1. Cu2CoO4 (space group Fd-3m): r2SCAN+U average volume per atom 10.1 Å³ per atom
2. CaRhRuO6 (space group P-31c): DFT-r2SCAN average volume per atom 12.6 Å³ per atom
3. orthorhombic strontium cerium magnesium sulfide (Sr2CeMgS5) (space group Cmc21, orthorhombic): r2SCAN shifted to the HSE06 gap calculated absorption onset relative to the band gap 0.44 eV, photon energy hν at the 10 per micron onset of direct absorption 2.67 eV, α at 589 nm (direct transitions only) 0.00 per μm, photovoltaic efficiency limit of a 0.5 μm film from direct optical transitions 12.4 %
4. orthorhombic ZnSbF7 (space group Imma, orthorhombic): DFT-r2SCAN heat of formation -2.51 eV atom⁻¹